Computed values

Within r²SCAN+rVV10, CoMnSe3 (No. 31) (remark: the magnetic order is undecided) is found to have a magnetization M of 0.18 μ_B/atom.
Within DFT (r2SCAN), Ba3GaTiN4 (No. 63) is found to have a heat of formation of -0.94 eV/atom.
Within r²SCAN+U, Ni2FeGaMo2O8 (No. 51) is found to have a shear elastic modulus of 67 GPa and a modulus of elasticity of 179 GPa.
LaCu3FeTc3O12 (No. 148) was studied in r²SCAN+U, where its magnetization M equals 0.05 μ_B/atom.
Within DFT (r2SCAN), SrHf2CoP4 (P21/m) (remark: the magnetic order is undecided) is found to have a magnetization M of 0.06 μ_B/atom.
Within DFT (r2SCAN), V12Fe5B2 (No. 127) is found to have a volume of 12.0 Å³/atom.
Within hybrid DFT (HSE06), Hg3As4O12Br2 (P-1) is found to have a calculated direct gap Eg^dir of 2.69 eV.
Within r²SCAN+U, AcCoO3 (Pm-3m) (species: O2, start: crystal) (remark: the crystal is unstable) is found to have an O2 release energy of 4.10 eV per molecule.